Calculated properties

α-cristobalite SiO₂(101) surface with 4.9 single silanol groups per nm², B atom (in BCl3HHfO2; bonded to 2 O, and to O of the surface) of the adsorbed product of the step B-O-H* + HfCl4 → B-O-HfCl3* + HCl (earlier: BCl3 binds at O-H and loses Cl as HCl, then H2O replaces the grafted group's Cl with OH, releasing HCl (twice)), θ = 0.61 nm⁻² by HSE06 ΔSCF on r2SCAN+rVV10 geometries (remark: its lab check passed, but had no case like this; the product may have lower forms) => core-level B 1s binding energy (from the vacuum level of the adsorbate-free surface, calibrated to one measured line) 198.78 eV
clean (110) surface of NiAl, B atom (in B2H5; bonded to 3 H and B, and to 2 Ni and Al of the surface) of reacted B2H6 (split into B2H5 (on Al and Ni) and H (on Ni)), θ = 1.08 nm⁻² by PBEsol ΔSCF on r2SCAN+rVV10 geometries (remark: its lab check passed, but had no case like this; other products may be lower) => core-level B 1s binding energy (from the Fermi level, calibrated to one measured line) 189.42 eV
uncovered (110) face of molybdenum, B atom (bonded to 3 F, and to 3 Mo of the surface) of intact adsorbed BF3, θ = 0.89 nm⁻² by r2SCAN ΔSCF on r2SCAN+rVV10 geometries (remark: its lab check passed, but had no case like this) => core-level B 1s binding energy (from the Fermi level, calibrated to one measured line) 192.68 eV
hydroxylated alpha-phase Al₂O₃ (0001) with 15.3 × 10¹⁴ bridging OH groups per cm², B atom (in B2H5; bonded to 4 H and B) of the adsorbed product of the step O-H* + B2H6 → O-B2H5* + H2, θ = 0.73 nm⁻² by r2SCAN ΔSCF on r2SCAN+rVV10 geometries (remark: its lab check passed, but had no case like this; the product may have lower forms) => core-level B 1s binding energy (from the vacuum level of the adsorbate-free surface, calibrated to one measured line) 193.99 eV
(2×1)-reconstructed Si(100) surface with each dimer atom capped by one H, B atom (in BCl2; bonded to 2 Cl, and to Si of the surface) of the adsorbed product of the step Si-H* + BCl3 → Si-BCl2* + HCl, θ = 0.85 nm⁻² by PBEsol ΔSCF on r2SCAN+rVV10 geometries (remark: its lab check passed, but had no case like this; the product may have lower forms; less sure, as electrons probably drifted into a level that the hole pulls down) => core-level B 1s binding energy (from the vacuum level of the adsorbate-free surface, calibrated to one measured line) 195.96 eV
amorphous Si₃N₄ (NH₂: 4.3 nm⁻², NH: 4.3 nm⁻²), B atom (in B2H6; bonded to 3 H, and to N of the surface) of reacted B2H6 (rearranged), θ = 0.86 nm⁻² by HSE06 ΔSCF on r2SCAN+rVV10 geometries (remark: its lab check passed, but had no case like this; one small patch, and a learned potential made the glass; the surface is metastable, as it has a lower form; other products may be lower) => core-level B 1s binding energy (from the vacuum level of the adsorbate-free surface, calibrated to one measured line) 193.19 eV
TiN(111) with a complete O monolayer at the would-be N positions and 1/3 ML of H bound to O, B atom (bonded to 3 Cl, and to O of the surface) of intact adsorbed BCl3, θ = 1.08 nm⁻² by r2SCAN ΔSCF on r2SCAN+rVV10 geometries (remark: its lab check passed, but had no case like this; an idealized termination) => core-level B 1s binding energy (from the Fermi level, calibrated to one measured line) 193.07 eV
clean (110) surface of RuAl, B atom (bonded to 3 Cl) of intact adsorbed BCl3, θ = 1.00 nm⁻² by RPBE ΔSCF on r2SCAN+rVV10 geometries (remark: its lab check passed, but had no case like this; at best metastable, as a reacted form is lower) => core-level B 1s binding energy (from the Fermi level, calibrated to one measured line) 191.74 eV
amorphous InGaZnO4 with 6.9 OH per nm², B atom (in B2H5; bonded to 4 H and B) of reacted B2H6 (split into B2H5 (on O) and H (on Ga)), coverage 0.86 per nm² by r2SCAN ΔSCF on r2SCAN+rVV10 geometries (remark: its lab check passed, but had no case like this; one small patch, and a learned potential made the glass; the surface is metastable, as it has a lower form; other products may be lower) => core-level B 1s binding energy (from the vacuum level of the adsorbate-free surface, calibrated to one measured line) 194.73 eV
pristine monoclinic HfO₂(1̄11), B atom (in B2H6; bonded to 3 H, and to O of the surface) of reacted B2H6 (rearranged), θ = 0.76 nm⁻² by r2SCAN ΔSCF on r2SCAN+rVV10 geometries (remark: its lab check passed, but had no case like this; other products may be lower) => core-level B 1s binding energy (from the vacuum level of the adsorbate-free surface, calibrated to one measured line) 195.71 eV
uncovered (111) face of iridium, B atom (in BCl2; bonded to 2 Cl, and to 2 Ir of the surface) of the adsorbed product of the step BCl3 → BCl2* + Cl*, θ = 0.98 nm⁻² by r2SCAN ΔSCF on r2SCAN+rVV10 geometries (remark: its lab check passed, but had no case like this; the product may have lower forms) => core-level B 1s binding energy (from the Fermi level, calibrated to one measured line) 189.89 eV